DFT (PBEsol) gives rhombohedral TiHf2NbC4 (No. 160) a lowest optical phonon frequency at Γ (imaginary shown as negative) of 110.5 cm-1.